| formula | symmetry | theory | calculated bandgap [eV] |
|---|---|---|---|
| PbKPS4 | Pnma | HSE06 | 3.23 |